MgBr2·H2O (Pnma) was studied in HSE06, where its theoretical lowest direct bandgap equals 5.77 eV, its theoretical band gap with SOC equals 5.62 eV and its theoretical min. direct gap (incl. SOC) equals 5.62 eV. Within r2SCAN+rVV10, SrPbGeS₄ (P2₁/m) is found to have a theoretical lowest direct bandgap of 2.10 eV and a theoretical band gap with SOC of 1.82 eV. Within HSE06, Cu₂InAlSe₂S₂ (C2) is found to have a theoretical lowest direct bandgap of 1.74 eV and a theoretical band gap with SOC of 1.73 eV. Within HSE06, α-technetium(III) chloride is found to have a theoretical lowest direct bandgap of 1.71 eV. Within r2SCAN, K₃NaZn₂Sn₂ intermetallic (Pm) is found to have a theoretical lowest direct bandgap of 0.64 eV and a theoretical band gap with SOC of 0.31 eV. Within HSE06, CsCeCo₂F₈ (cesium cerium cobalt fluoride) (R3̄) is found to have a theoretical lowest direct bandgap of 3.99 eV. Ba2ZnAmO6 (Fm-3m) was studied in HSE06, where its theoretical lowest direct bandgap equals 2.30 eV. Within HSE06, TlCaMnBr₆ (thallium calcium manganese bromide) (P3̄) is found to have a theoretical lowest direct bandgap of 1.09 eV and a theoretical band gap with SOC of 0.99 eV.